DFT results

With r2SCAN ΔSCF on r2SCAN+rVV10 geometries, we obtain for a surface Hf atom (bonded to 5 F and 2 O, and to N of the adsorbate; 1.0 Å below the adsorbate-free surface's top heavy atom) beside intact adsorbed Hf(NMe2)4 on fluorinated (-111) face of monoclinic-phase HfO2 carrying 18.3 fluorine atoms per square nanometer (surface coverage 0.76 nm⁻²) (remark: its lab check passed, but had no case like this; the surface is metastable, as it has a lower form; a bond of the surface opens; less sure, as electrons probably drifted into a level that the hole pulls down; less sure for a transition metal in a compound) a binding energy offset of the hafnium 4f7/2 photoemission peak from the substrate's own peak of 1.42 eV and a core-hole screening contribution to the Hf 4f7/2 BE shift relative to the substrate signal of 0.22 eV. Calculations on a Hf atom (in C4H12HfN2; bonded to 2 N, and to 3 O of the surface) of the adsorbed product of the step O-H* + O-Hf(NMe2)3* → (O)2Hf(NMe2)2* + HNMe2 (earlier: Hf(NMe2)4 binds at O-H and loses NMe2 as HNMe2) on hydroxylated hexagonal La2O3(0001) surface at a coverage of 10.0 OH nm⁻² (surface coverage 0.83 nm⁻²) with r2SCAN ΔSCF on r2SCAN+rVV10 geometries (remark: not checked against measurements; one of several forms of this termination; the surface is metastable, as it has a lower form; the product may have lower forms; a little less sure, as it converged slowly; less sure for a transition metal in a compound) yield a Hf 4f7/2 core-level binding energy shift relative to hafnium bonded to 4 nitrogen atoms in gas-phase tetrakis(dimethylamido)hafnium of -1.72 eV and a final-state (screening) part of the Hf 4f7/2 shift (relative to Hf bonded to 4 N in gaseous Hf(NMe2)4) of -0.72 eV. With HSE06 ΔSCF on r2SCAN+rVV10 geometries, we obtain for a Hf atom (in Cl3Hf; bonded to 3 Cl, and to 3 O of the surface) of the adsorbed product of the step O-H* + HfCl4 → O-HfCl3* + HCl on α-quartz SiO2(10-10) with 7.6 vicinal silanols per nm² (coverage 0.76 per nm²) (remark: not checked against measurements; the product may have lower forms; less sure for a transition metal in a compound) a hafnium 4f7/2 core-electron binding energy shift (ΔCEBE) from Hf bonded to 4 Cl in gaseous HfCl4 of -1.01 eV. With HSE06 ΔSCF on r2SCAN+rVV10 geometries, we obtain for a Hf atom (bonded to 4 Cl, and to O of the surface) of intact adsorbed HfCl4 on β-Si3N4(0001) with 6.0 OH and 6.0 NH per nm² (coverage 0.67 per nm²) (remark: not checked against measurements; the surface is metastable, as it has a lower form; a bond of the surface opens; less sure for a transition metal in a compound) a hafnium 4f7/2 core-electron binding energy shift (ΔCEBE) from Hf bonded to 4 Cl in gaseous HfCl4 of -1.38 eV.